At the scalar-relativistic Hartree-Fock level, a pair of neutral Ge and Rb atoms in vacuum (lowest electronic state found, classical scattering by the repulsive part of the potential, by centre-of-mass energy) (remark: not checked against measurements) shows a momentum-transfer cross section (at 100 eV) of 4.52 Å², a momentum-transfer cross section (at 300 eV) of 2.65 Å², a momentum-transfer cross section (at 1000 eV) of 1.43 Å² and a momentum-transfer cross section (at 3000 eV) of 0.748 Å². According to scalar-relativistic ωB97M-V, an isolated pair of neutral Ba and Ta atoms (lowest electronic state found, classical scattering by the repulsive part of the potential, by centre-of-mass energy) (remark: not checked against measurements) has a momentum-transfer cross section (at 100 eV) of 5.83 Å², a momentum-transfer cross section (at 300 eV) of 3.77 Å², a momentum-transfer cross section (at 1000 eV) of 2.15 Å² and a momentum-transfer cross section (at 3000 eV) of 1.21 Å². According to scalar-relativistic ωB97M-V, a pair of neutral P and Rh atoms in vacuum (lowest electronic state found, classical scattering by the repulsive part of the potential, by centre-of-mass energy) (remark: not checked against measurements) has a momentum-transfer cross section (at 100 eV) of 3.59 Å², a momentum-transfer cross section (at 300 eV) of 2.29 Å², a momentum-transfer cross section (at 1000 eV) of 1.17 Å² and a momentum-transfer cross section (at 3000 eV) of 0.568 Å². At the scalar-relativistic Hartree-Fock level, an isolated pair of neutral Ne and Pd atoms (lowest electronic state found, classical scattering by the repulsive part of the potential, by centre-of-mass energy) (remark: not checked against measurements) shows a momentum-transfer cross section (at 100 eV) of 3.22 Å², a momentum-transfer cross section (at 300 eV) of 1.89 Å², a momentum-transfer cross section (at 1000 eV) of 0.942 Å² and a momentum-transfer cross section (at 3000 eV) of 0.443 Å².